{"formula": "ErNiSi2", "sg": "Cmcm", "xc": "r2SCAN", "remark": "4f levels left out", "computed band gap Eg [eV]": 0.0}
{"formula": "Cl1 I1 Pb1", "sg": "Pnma, orthorhombic", "xc": "DD-RSH-CAM with spin-orbit coupling", "computed band gap Eg [eV]": 3.2}
{"formula": "Sc2GeF8", "sg": "Pm", "xc": "HSE06", "computed band gap Eg [eV]": 5.0}
{"formula": "LiClO4·H2O", "sg": "P1, triclinic", "xc": "HSE06", "computed band gap Eg [eV]": 8.0}